We ran r2SCAN+U on Li4MnNb2WO12 in P1 and found that its computed band gap is 2.1 eV.
We ran r²SCAN on SrPt2S3 in P41212 and found that its formation energy is -1.1 eV/atom.